First-principles data

B₂KLiO₄ (P2₁)
functional: HSE06
calculated smallest valence-to-conduction band separation at the same k-point: 5.61 eV
calculated density: 2.08 g/cm^3
ΔE vs. competing phases: 91 meV atom⁻¹

Hg₆O₇Si₂ (C2/m)
functional: PBE
calculated smallest valence-to-conduction band separation at the same k-point: 1.87 eV

Ni2FeF6 (P42/mnm)
functional: r²SCAN+U
calculated smallest valence-to-conduction band separation at the same k-point: 2.75 eV

Cs3PaO4 (C2)
functional: HSE06
calculated smallest valence-to-conduction band separation at the same k-point: 1.95 eV